Compound  Space group  Case  Theory  Remark  Result
CuMoTeO6  P21212  -  r2SCAN+rVV10  without LO-TO splitting  highest zone-center phonon 977 cm-1
CoTeSe2  P21/m  at 300 K  r2SCAN+rVV10  metallic, and in good metals electrons carry most of the heat; the lattice part leaves out scattering by electrons, so may be too high  lattice thermal conductivity within one 100 nm grain (a) 1.1 W/(m K); lattice thermal conductivity within one 100 nm grain (b) 2.5 W/(m K); lattice thermal conductivity within one 100 nm grain (c) 0.44 W/(m K)